{"formula": "NiAs-type AlAs", "sg": "P63/mmc", "case": "+1% uniaxial strain along [0001]", "xc": "BEEF-vdW", "density of states within about 0.2 eV of the Fermi energy [states/eV per atom]": 0.218, "average band velocity magnitude at EF [10⁵ m/s]": 6.463, "energy relative to the unstrained structure [meV/atom]": 0.621, "uniaxial tensile stress (negative in compression) [GPa]": 0.886}
{"formula": "PtV5", "sg": "P-1", "xc": "PBEsol", "atomic volume [Å^3/atom]": 13.2}
{"formula": "As2CsMg4P", "sg": "P4/mmm", "case": "external pressure of 1.5 GPa", "xc": "r2SCAN", "low-frequency dielectric constant": 11.3}
{"formula": "GaOPSe3", "sg": "P1", "xc": "r2SCAN+D3(BJ)", "computed band-gap energy [eV]": 2.40}